First-principles data

r²SCAN with the coupling to phonons run on hexagonal CaZn5 (space group P6/mmm) finished: γ (r2SCAN) = 6.25 mJ/(mol K²)
a fit to the RPA's screening (on r²SCAN's bands) run on monoclinic CaSnSiO5 (space group C2/c) finished: range-separation parameter μ = 1.43 Å⁻¹
r2SCAN run on tetragonal ordered Ba1.5Sr0.5LuBiO6 (space group P-4m2) (remark: without LO-TO splitting) finished: highest optical phonon frequency at Γ = 722 cm^-1
r2SCAN run on monoclinic La3SbSe2 (space group C2/m) finished: formation energy = -2.02 eV atom⁻¹
r2SCAN run on orthorhombic LuPtGe (space group Pnma) finished: formation energy = -1.18 eV atom⁻¹
r²SCAN with the gap of HSE06, with independent particles run on LiNbO3-type MgSnO3 finished: Im(ñ) of the film at 532 nm = 0.00, n_film(532 nm) = 1.91
r²SCAN+rVV10 run on tetragonal ScNbTc (space group P4/nmm) finished: mean atomic volume = 18.2 Å3/atom
G0W0@r²SCAN run on hexagonal CsDyS2 (space group P63/mmc) (remark: 4f levels left out) finished: smallest direct quasiparticle gap from G0W0 on top of r2SCAN = 4.52 eV, r2SCAN-based G0W0 direct–fundamental gap difference = 0.64 eV